First-principles data

CaLa$_2$AuAl$_3$Ge$_2$ in Amm2; hybrid DFT (HSE06); heat of formation -0.73 eV atom⁻¹
ZnCd$_3$As$_4$P$_4$ in P1; DFT (LDA); heat of formation -0.05 eV atom⁻¹
Ga$_5$N$_4$Sb in I$\bar{4}$m2; optB88-vdW; heat of formation -0.42 eV atom⁻¹
LiSr$_2$CuAs$_2$ in P$\bar{6}$m2; DFT (LDA) (remark: doubtful: it includes the strain energy of another functional's geometry); heat of formation -0.93 eV atom⁻¹
TaNbMo$_2$ in Fm$\bar{3}$m; DFT (PBEsol); heat of formation -0.16 eV atom⁻¹
NbTi3Sb2P2 in P3m1; DFT (PBEsol); heat of formation -0.91 eV atom⁻¹
SrMgSn2Al in I-4m2; PET-OMAD-S (machine-learned potential); heat of formation -0.36 eV atom⁻¹
In$_2$GaAl$_2$N$_5$ in R3m; DFT (r2SCAN); heat of formation -0.70 eV atom⁻¹
MgZn$_5$S$_5$Se in Cm; DFT (LDA) (remark: doubtful: it includes the strain energy of another functional's geometry); heat of formation -0.93 eV atom⁻¹
Mg$_2$FeH$_6$ in Fm$\bar{3}$m; DFT (r2SCAN); heat of formation -0.32 eV atom⁻¹ [expt.: formation enthalpy = -232.2 kJ/mol]
Hg$_4$SnS$_4$Te in R3m; optB86b-vdW (remark: doubtful: it includes the strain energy of another functional's geometry); heat of formation -0.17 eV atom⁻¹
HfW$_2$O$_8$ in C2/m; DFT (LDA) (remark: doubtful: it includes the strain energy of another functional's geometry); heat of formation -2.74 eV atom⁻¹
HfZrN in P3m1; RPA@r2SCAN; heat of formation -1.26 eV atom⁻¹
LaAuS$_2$ in R$\bar{3}$m; SCAN (remark: doubtful: it includes the strain energy of another functional's geometry); heat of formation -1.55 eV atom⁻¹
CuAl$_3$ in P2$_1$/m; hybrid DFT (HSE06) (remark: doubtful: it includes the strain energy of another functional's geometry); heat of formation -0.06 eV atom⁻¹
CaMgAgAuZn in C2221; PBEsol+D3(BJ); heat of formation -0.36 eV atom⁻¹
GeSc$_2$SeTe$_3$ in R3m; DFT (LDA); heat of formation -0.96 eV atom⁻¹
AlScGa in P6$_3$/mmc; DFT (PBEsol); heat of formation -0.40 eV atom⁻¹
Sc3CoAl3Si2 in P-62m; r2SCAN+rVV10; heat of formation -0.76 eV atom⁻¹
SrPdAs in P6$_3$/mmc; rSCAN; heat of formation -1.06 eV atom⁻¹
B-Ta$_2$O$_5$; hybrid DFT (HSE06); heat of formation -2.93 eV atom⁻¹ [expt.: Ta2O5 (phase not stated): formation enthalpy = -2090 kJ/mol (298 K)]
In$_3$GaAs$_3$Sb in Pmm2; hybrid DFT (HSE06); heat of formation -0.31 eV atom⁻¹
Ag$_2$SnSb$_2$ in R$\bar{3}$m; DFT (PBEsol); heat of formation 0.11 eV atom⁻¹
CdSnS$_2$ in Amm2; DFT (r2SCAN) (remark: doubtful: it includes the strain energy of another functional's geometry); heat of formation -0.45 eV atom⁻¹
Sc$_3$SiC in Pm$\bar{3}$m; MACE-MPA-0 (machine-learned potential); heat of formation -0.71 eV atom⁻¹
Ta$_3$ZrC$_4$ in Pmmm; PET-MAD-S 1.6 (machine-learned potential); heat of formation -0.81 eV atom⁻¹
Ge2TeSe6 in C2/m; OFR2 (remark: doubtful: it includes the strain energy of another functional's geometry); heat of formation -0.10 eV atom⁻¹
La$_2$CuZn in R3m; vdW-DF; heat of formation -0.19 eV atom⁻¹
Sr$_2$In in I4/mmm; hybrid DFT (HSE06) (remark: doubtful: it includes the strain energy of another functional's geometry); heat of formation -0.32 eV atom⁻¹
Ca2CuZn3 in R-3m; SG4; heat of formation -0.19 eV atom⁻¹
NiVP$_2$ in P6$_3$/mmc; DFT (r2SCAN); heat of formation -0.68 eV atom⁻¹
ScNbCr$_4$ in F$\bar{4}$3m; MACE-MPA-0 (machine-learned potential); heat of formation 0.01 eV atom⁻¹